DFT results

PBE0 predicts that Cs2Na2OAt2 [No. 139] has a volume per atom of 37.7 A^3/atom.
PBEsol predicts that CsIrTe2 [No. 166] (+2.25% uniaxial strain along [0001]) has a frequency of the lowest Γ-point optical mode (negative values denote imaginary frequencies) of 47.85 cm^-1.
PBEsol predicts that InAl2As3 [No. 119] has an elastic-constant Debye temperature TD of 317.5 K.
HSE12s predicts that Ti3Nb3W2Al4 [I4/mmm] has a calculated band gap of 0.00 eV.